compound, method, remark, distance to the nearest Cu atom (at the easiest hop's saddle) [Å], height above the clean surface's outermost atom (at the easiest hop's saddle) [Å], Bader charge (at the easiest hop's saddle) [e], magnitude of its Hirshfeld spin moment (at the easiest hop's saddle) [μB]
single Ru adatom on the Cu(100) surface whose outermost layer is one-quarter Pd, r2SCAN+rVV10, the added element's arrangement is assumed, 2.34, 1.82, 0.17, 2.80